Computed values

We ran r²SCAN on a Ga atom (bonded to 5 O; 3.42 Å from the defect) at an O vacancy (charge +2; the missing O was bonded to 2 In and 2 Ga; nearest metals Ga at 2.2 Å, In at 2.3 Å, In at 2.5 Å, Ga at 2.8 Å and Zn at 3.3 Å) in amorphous In-Ga-Zn oxide (In:Ga:Zn = 4:1:1) (remark: not checked against measurements; a learned potential made the glass; includes a lasting rearrangement of the glass; without the cell's charged background, about 0.2 eV higher per unit of positive charge; with the core hole its sign may differ) and found that its initial-state contribution to the Ga 1s binding energy shift from the average over Ga atoms in the defect-free film is -0.19 eV and its Ga 1s binding energy shift in the initial-state approximation, relative to the same atom without the defect is -0.33 eV.

When a Ga atom (bonded to 5 O; 3.32 Å from the defect) at interstitial H (charge -1; as a hydroxyl; nearest metals Zn at 2.6 Å, Ga at 2.6 Å, Ga at 2.7 Å, In at 3.3 Å and In at 3.3 Å) in amorphous In-Ga-Zn oxide (In:Ga:Zn = 1:3:2) is calculated with r²SCAN (remark: not checked against measurements; a learned potential made the glass; metals trap two of the electrons, and in HSE06 such forms are almost never as stable as charge +1; without the cell's charged background, about 0.2 eV higher per unit of positive charge; with the core hole its sign may differ), the initial-state contribution to the Ga 1s binding energy shift from the average over Ga atoms in the defect-free film is 0.04 eV and the Ga 1s binding energy shift in the initial-state approximation, relative to the same atom without the defect is 0.24 eV.

We ran r²SCAN on a Ga atom (bonded to 5 O; to 4 O without the defect; 2.36 Å from the defect) at an O vacancy holding two H (charge +2; as one H on metal and a hydroxyl; the missing O was bonded to 1 In, 1 Ga and 1 Zn; nearest metals Ga at 2.1 Å, Zn at 2.5 Å, In at 2.7 Å, Zn at 3.3 Å and Ga at 3.5 Å) in amorphous In-Ga-Zn oxide (In:Ga:Zn = 1:3:6) (remark: not checked against measurements; a learned potential made the glass; without the cell's charged background, about 0.2 eV higher per unit of positive charge; with the core hole its sign may differ) and found that its initial-state contribution to the Ga 1s binding energy shift from the average over Ga atoms in the defect-free film is 0.04 eV and its Ga 1s binding energy shift in the initial-state approximation, relative to the same atom without the defect is 0.53 eV.

We ran r²SCAN on a Ga atom (bonded to 5 O; to 6 O without the defect; 2.49 Å from the defect) at an O vacancy (charge +2; the missing O was bonded to 1 In and 2 Ga; nearest metals Ga at 2.0 Å, In at 2.4 Å, Ga at 2.5 Å, Ga at 3.4 Å and Ga at 3.7 Å) in indium gallium oxide (amorphous, 1 In per 5 Ga) (remark: not checked against measurements; a learned potential made the glass; the structure isn't a minimum in HSE06; includes a lasting rearrangement of the glass; without the cell's charged background, about 0.2 eV higher per unit of positive charge; with the core hole its sign may differ) and found that its initial-state contribution to the Ga 1s binding energy shift from the average over Ga atoms in the defect-free film is -0.07 eV and its Ga 1s binding energy shift in the initial-state approximation, relative to the same atom without the defect is 0.07 eV.

When a Ga atom (bonded to 5 O; 3.20 Å from the defect) at interstitial H (charge -1; as H on metal; nearest metals Zn at 1.6 Å, Ga at 1.8 Å, In at 3.1 Å, Ga at 3.2 Å and Ga at 3.2 Å) in a-InGaZnO (In:Ga:Zn = 1:2:1) is calculated with r²SCAN (remark: not checked against measurements; a learned potential made the glass; usually not the lowest form at this charge; without the cell's charged background, about 0.2 eV higher per unit of positive charge; with the core hole its sign may differ), the initial-state contribution to the Ga 1s binding energy shift from the average over Ga atoms in the defect-free film is -0.01 eV and the Ga 1s binding energy shift in the initial-state approximation, relative to the same atom without the defect is 0.04 eV.

When a Ga atom (bonded to 4 O; 3.86 Å from the defect) at interstitial H (charge -1; as H on metal; nearest metals Ga at 1.6 Å, Zn at 2.0 Å, In at 2.7 Å, Zn at 3.0 Å and Zn at 3.3 Å) in amorphous In-Ga-Zn oxide (In:Ga:Zn = 4:2:3) is calculated with r²SCAN (remark: not checked against measurements; a learned potential made the glass; usually not the lowest form at this charge; without the cell's charged background, about 0.2 eV higher per unit of positive charge; with the core hole its sign may differ), the initial-state contribution to the Ga 1s binding energy shift from the average over Ga atoms in the defect-free film is -0.65 eV and the Ga 1s binding energy shift in the initial-state approximation, relative to the same atom without the defect is -0.03 eV.

When a Ga atom (neighbours O at 1.84, 1.86, 1.86 and 1.88 Å; nearest metal In at 3.01 Å) in melt-quenched amorphous InGaZnO4 (quench rate 270 K/ps) (quenched structure 1, no defects) is calculated with r²SCAN (remark: not checked against measurements; a learned potential made the glass), the initial-state contribution to the Ga 1s binding energy shift from the average over Ga atoms in the defect-free film is -0.03 eV.

When a Ga atom (with a share of the trapped electrons; neighbours O at 1.90, 1.91 and 2.09 Å; nearest metal Ga at 2.54 Å; 1.79 Å from the defect) at an O vacancy holding one H (charge -1; as H on metal; the missing O was bonded to 2 Ga and 1 Zn; nearest metals Ga at 1.2 Å, Ga at 1.8 Å, Zn at 2.5 Å, Ga at 3.3 Å and Ga at 3.3 Å) in gallium zinc oxide (amorphous, 5 Ga per 1 Zn) is calculated with r²SCAN (remark: not checked against measurements; a learned potential made the glass; metals trap two of the electrons, and in HSE06 such forms are almost never as stable as charge +1; without the cell's charged background, about 0.2 eV higher per unit of positive charge; with the core hole its sign may differ), the initial-state contribution to the Ga 1s binding energy shift from the average over Ga atoms in the defect-free film is -0.46 eV and the Ga 1s binding energy shift in the initial-state approximation, relative to the same atom without the defect is -0.43 eV.

We ran r²SCAN on a Ga atom (bonded to 5 O; 3.95 Å from the defect) at interstitial H (charge +1; as a hydroxyl; nearest metals Ga at 2.4 Å, Ga at 2.4 Å, Ga at 2.7 Å, Ga at 2.7 Å and Ga at 2.7 Å) in amorphous Ga2O3 (remark: not checked against measurements; a learned potential made the glass; without the cell's charged background, about 0.2 eV higher per unit of positive charge; with the core hole its sign may differ) and found that its initial-state contribution to the Ga 1s binding energy shift from the average over Ga atoms in the defect-free film is 0.46 eV and its Ga 1s binding energy shift in the initial-state approximation, relative to the same atom without the defect is -0.07 eV.

When a Ga atom (bonded to 4 O; 3.58 Å from the defect) at interstitial H (charge -1; as H on metal; nearest metals Ga at 1.5 Å, In at 1.9 Å, In at 3.1 Å, Ga at 3.2 Å and Ga at 3.2 Å) in indium gallium oxide (amorphous, 1 In per 1 Ga) is calculated with r²SCAN (remark: not checked against measurements; a learned potential made the glass; usually not the lowest form at this charge; without the cell's charged background, about 0.2 eV higher per unit of positive charge; with the core hole its sign may differ), the initial-state contribution to the Ga 1s binding energy shift from the average over Ga atoms in the defect-free film is 0.07 eV and the Ga 1s binding energy shift in the initial-state approximation, relative to the same atom without the defect is -0.07 eV.

We ran r²SCAN on a Ga atom (bonded to 4 O; 3.31 Å from the defect) at an O vacancy (charge 0; the missing O was bonded to 4 Zn; nearest metals Zn at 1.4 Å, Zn at 1.9 Å, Zn at 1.9 Å, Ga at 3.3 Å and Zn at 3.5 Å) in gallium zinc oxide (amorphous, 1 Ga per 5 Zn) (remark: not checked against measurements; a learned potential made the glass; with the core hole its sign may differ) and found that its initial-state contribution to the Ga 1s binding energy shift from the average over Ga atoms in the defect-free film is -0.37 eV and its Ga 1s binding energy shift in the initial-state approximation, relative to the same atom without the defect is -0.06 eV.

We ran r²SCAN on a Ga atom (bonded to 5 O; 3.88 Å from the defect) at interstitial H (charge -1; as H on metal; nearest metals Zn at 1.8 Å, In at 1.8 Å, Ga at 2.5 Å, Ga at 3.1 Å and In at 3.2 Å) in a-InGaZnO (In:Ga:Zn = 2:2:1) (remark: not checked against measurements; a learned potential made the glass; usually not the lowest form at this charge; without the cell's charged background, about 0.2 eV higher per unit of positive charge; with the core hole its sign may differ) and found that its initial-state contribution to the Ga 1s binding energy shift from the average over Ga atoms in the defect-free film is -0.34 eV and its Ga 1s binding energy shift in the initial-state approximation, relative to the same atom without the defect is -0.12 eV.